Calculated properties

Crystal	Space group	Case	Theory	Remark	Result
cristobalite-like germanium diselenide	I4̄2d	chromium substituting for germanium	DD-RSH-CAM	-	nearest-neighbour distance dNN of Cr (neighbour: Se), charge +1 2.43 Å; off-center displacement of Cr (charge state +1) 0.01 Å; nearest-neighbour distance dNN of Cr (neighbour: Se), charge 0 2.36 Å; off-center displacement of Cr (charge state 0) 0.01 Å; nearest-neighbour distance dNN of Cr (neighbour: Se), charge -1 2.41 Å; off-center displacement of Cr (charge state -1) 0.23 Å
alpha-germanium selenide	-	chromium substituting for germanium	r2SCAN+rVV10	this charge state isn't settled	nearest-neighbour distance dNN of Cr (neighbour: Se), charge -2 2.57 Å; off-center displacement of Cr (charge state -2) 0.95 Å
As₂Se₃ (arsenic triselenide)	C2/m	chromium substituting for arsenic, 4i site, CN = 6 (Se), mean d = 2.68 Å	HSE06	-	nearest-neighbour distance dNN of Cr (neighbour: Se), charge 0 2.52 Å; off-center displacement of Cr (charge state 0) 0.16 Å
GeAsSe	Pnna	chromium interstitial defect	r2SCAN+rVV10	this charge state isn't settled	nearest-neighbour distance dNN of Cr (neighbour: Se), charge +2 2.58 Å; nearest-neighbour distance dNN of Cr (neighbour: Se), charge +1 2.54 Å; nearest-neighbour distance dNN of Cr (neighbour: Se), charge 0 2.53 Å; nearest-neighbour distance dNN of Cr (neighbour: Se), charge -1 2.53 Å; nearest-neighbour distance dNN of Cr (neighbour: Se), charge -2 2.47 Å; nearest-neighbour distance dNN of Cr (neighbour: Se), charge -3 2.42 Å